compound  symmetry  case  method  remark  formation enthalpy [eV/atom]
Cu2GaBSe4  Ama2  -  DFT-PBEsol  -  -0.25
Al4Ga2AsP5  P1  -  DFT-r2SCAN  -  -0.64
Pd3NiSi3Ge  Pm, #6  -  PET-OMat-S (machine-learned potential)  -  -0.46
Ca2Sr6NiPd  Amm2  -  DFT-PBEsol  -  -0.13
InGa4As2Sb3  I-4m2  -  DFT-r2SCAN  -  -0.27
Os4Sb4Te3S  P1  -  DFT-r2SCAN  doubtful: two programs disagree under PBEsol  -0.16
AgCu2Al2In2  Amm2, #38  -  DFT-HSE06  -  0.07
IrPdNi4Ge4Si2  I4mm, #107  -  DFT (LDA)  -  -0.23
LaVO4  P21/c, #14  -  DFT (LDA)  doubtful: it includes the strain energy of another functional's geometry  -3.27
CsRbPdS2  Imm2  -  DFT-r2SCAN  -  -1.07
V2W2BC3  Cm, #8  -  RPA@r2SCAN  -  0.06
Pt3Te2Se  R32  -  SCAN  doubtful: it includes the strain energy of another functional's geometry  -0.21
Sb2CrS6  C2/m, #12  2D slab, 1 layer thick  DFT-HSE06  doubtful: it includes the strain energy of another functional's geometry  -0.36
Ba8SrCa3N4Bi4  I4/mmm, #139  -  SevenNet-0 (machine-learned potential)  -  -0.84
B4P2AsSb  R3m, #160  -  DFT (LDA)  doubtful: it includes the strain energy of another functional's geometry  -0.04
Ag2GeSiS4  Pmn21, #31  -  DFT-r2SCAN  -  -0.40
CoNi3Cu4  Fmm2, #42  -  DFT-r2SCAN  -  0.11
FeTaNbO6  Cm  -  SCAN+rVV10  doubtful: it includes the strain energy of another functional's geometry  -2.67
Fe2AsPSe2  P21, #4  -  DFT-HSE06  -  -0.05
Cs2CeI6  P-3m1, #164  -  SOGGA  -  -1.53
HgZn2S3  Pmm2, #25  -  DFT-PBEsol  -  -0.60
Al5P4Sb  I-4, #82  -  DFT-HSE06  -  -0.62
ScMnGe  Pnma, #62  -  DFT-HSE06  not the ground state  -0.65
MgAg4Al2  R-3m, #166  -  DFT-HSE06  doubtful: it includes the strain energy of another functional's geometry  -0.05
SrMgPd2  R-3m, #166  -  BEEF-vdW  doubtful: it includes the strain energy of another functional's geometry  -0.61
Ag2HgO4  I41/a, #88  -  MACE-MPA-0 (machine-learned potential)  -  -0.19
HfZr3Co4Ni4In4  P-43m, #215  -  BEEF-vdW  doubtful  -0.31
HfTi7Mo6  Pm, #6  -  DFT-HSE06  doubtful: it includes the strain energy of another functional's geometry  0.02
Sc6Sn2O  Fm-3m, #225  -  DFT-HSE06  doubtful: it includes the strain energy of another functional's geometry  -1.05
Zn2NBr  Pna21, #33  -  SOGGA  doubtful: it includes the strain energy of another functional's geometry  -0.43
Ca2Pb2TeS3  I4/mmm  -  DFT-PBEsol  -  -1.20
LaRhPF  P4/nmm, #129  -  rMS-RPBEl  doubtful: it includes the strain energy of another functional's geometry  -2.11